Calculations on the reaction MoH2(C5H5)* + H2 → MoH3* + CpH on amorphous Al2O3 with 7.2 OH per nm², carrying the product of O-H* + MoCp2H2 → O-MoH2(C5H5)* + CpH (1.11 nm² slab cell, gas phase at 10 Pa) with transition-state theory on rev-vdW-DF2//r2SCAN+rVV10 (remark: not checked against measurements; one patch of a glass that a learned potential made; the slab has a lower form) yield an activation energy from the local Arrhenius slope for gaseous product desorption at 250 °C of 2.60 eV and a log10 of the first-order rate constant for desorption of the gaseous product in s⁻¹ at 250 °C of -6.4.
With transition-state theory on ωB97M-V//r2SCAN+rVV10, we obtain for the reaction [C2H5S2]* + HfCl4 → Cl* + [C2H5S2]HfCl3 at a full inhibitor layer of 1,2-ethanedithiol (bound by ethanedithiol + OH* → C2H5S2* + H2O; 3.3 per nm²) on amorphous HfO₂ surface bearing 6.7 OH groups per nm² (1.19 nm² slab cell, gas phase at 10 Pa) (remark: not checked against measurements; one patch of a glass that a learned potential made; the separated products may be too high; with estimated vibrations) an activation energy from the local Arrhenius slope for gaseous product desorption at 250 °C of 1.46 eV and a log10 of the first-order rate constant for desorption of the gaseous product in s⁻¹ at 250 °C of 6.1.